Formula, System, Method, Remark, Result
"NH2/NH-terminated β-Si3N4(0001) (6.0 and 6.0 nm⁻², respectively)", "etch step (*N)2SiF2 + HF(g) + HF(g) → (*N)SiF3 + *NH + HF(g) (HF breaking the Si-N back bond, with a second HF as the proton's relay; once the site has reacted with 1 HF; the site also has a dative bond to *NH2), 1.50 nm² surface cell", transition-state theory on rev-vdW-DF2//r2SCAN+rVV10, r2SCAN+rVV10 missed its lab check on barriers; a barrierless path may exist; a higher saddle may lie on the way; a lower path may exist; the saddle covers only a later part of the step, log10(k/s⁻¹) from the adsorbed state at 25 °C -8.9; log10(k/s⁻¹) from the adsorbed state at 250 °C 0.3; log10(k/s⁻¹) from the adsorbed state at 600 °C 5.3
O vacancy with added 2 H near the interface of SiO2 on relaxed Si0.5Ge0.5(001), 0.0 Å into the a-SiO2 from interface 1, HSE06, one site in one model; shallow levels aren't counted, "q (E_VBM ≤ EF ≤ E_CBM, Si0.5Ge0.5) 0.00 e"
bare AlN (11-20) surface, "reaction Si2H6(g) → SiH3* + SiH3* (dissociative adsorption; SiH3 goes to the N atom and SiH3 to the Al atom) at two bonded surface atoms (bare Al and bare N), 1.07 nm² supercell", r2SCAN+rVV10, this method missed its lab check on barriers; a higher saddle may lie on the way, energy barrier relative to the adsorbed reactants 0.45 eV; saddle-point energy relative to the reactant asymptote -1.31 eV; ΔE‡_rev 0.95 eV
amorphous Ga-Zn-O with Ga:Zn = 1:1, "O atom (bonded to 2 Ga and 1 Zn; 2.57 Å from the defect) at an O vacancy with one H 4.0 Å away (charge -1; as H on metal; the missing O was bonded to 2 Ga and 2 Zn; the metals nearest to the vacant site are Ga at 1.3 Å, Zn at 1.8 Å, Zn at 2.1 Å, Zn at 3.2 Å and Zn at 3.4 Å)", r2SCAN, such values missed their lab check; a learned potential made the glass; metals trap two of the electrons, ¹⁷O quadrupolar coupling constant C_Q 4.35 MHz; quadrupole asymmetry parameter η 0.47
amorphous In-Zn oxide (In:Zn = 1:2), "O atom (bonded to 2 In and 2 Zn at 1.94 to 2.24 Å), defect-free, quenched sample 5", HSE06 on r2SCAN geometries, such values missed their lab check; a learned potential made the glass, ¹⁷O quadrupolar coupling constant C_Q 1.73 MHz
"hydroxylated monoclinic HfO2(-111) slab carrying 2.3 terminal OH groups, 2.3 bridging OH groups and 2.3 H2O molecules per square nanometer of surface", "O atom (bonded to C; accepting an H bond from O; one of 5 alike) of intact adsorbed Mo(CO)6, areal coverage of 0.76 per square nanometer", PBEsol ΔSCF on r2SCAN+rVV10 geometries, "its lab check passed, but had no case like this", BE(O 1s) relative to E_vac of the surface prior to adsorption (single-line experimental calibration) 539.26 eV; XPS chemical shift of O 1s from the substrate component 4.38 eV
a bilayer of H-MoSTe (Te-Mo-S from the bottom) on MoSe2 in AbA BcB stacking, "sites lettered from the bottom, anions in capitals, strained to a common lattice", HSE06-D3(BJ) on r2SCAN+rVV10 geometries, not checked against measurements, electrostatic potential of the top vacuum region relative to the bottom one -1524.0 mV
"amorphous multicomponent oxide with In, Ga and Zn cations in a mole ratio of 3:1:1", "O atom (neighbours Zn at 2.00 Å (which has 4 O), In at 2.10 Å (6 O), In at 2.17 Å (3 O); 2.48 Å from the defect) at an O vacancy with one H 2.7 Å away (charge -1; as H on metal; the missing O was bonded to 4 In; the metals nearest to the vacant site are In at 1.9 Å, In at 2.3 Å, In at 2.6 Å, In at 2.7 Å and In at 2.8 Å)", LAK on r2SCAN geometries, "such values missed their lab check; a learned potential made the glass; it may ionize in a larger cell; metals trap two of the electrons, and in HSE06 such forms are almost never as stable as charge +1", ¹⁷O quadrupolar coupling constant C_Q 4.86 MHz; quadrupole asymmetry parameter η 0.78